Computed values

tetragonal Lu5Pd2Bi in I4/mcm by DFT-r2SCAN => density 11.08 g/cm³, energy above competing phases -4 meV/atom, cohesive energy 4.74 eV/atom, states at Fermi level 0.52 per eV per atom
CaGa2S4 in Cccm by DFT-r2SCAN => density 3.29 g/cm³, energy above competing phases 19 meV/atom, cohesive energy 4.08 eV/atom